DFT results

Crystal, System, Method, Te 5p component of the MO emptied upon vertical ionization [%], N 2p component of the MO emptied upon vertical ionization [%], rms radius of the hole orbital for vertical ionization [angstrom]
gaseous Te(NHMe)(NEtMe), name: (ethylmethylamido)(methylamido)tellurium, ωB97M-V//ωB97X-D3(BJ), 88, 7, 1.8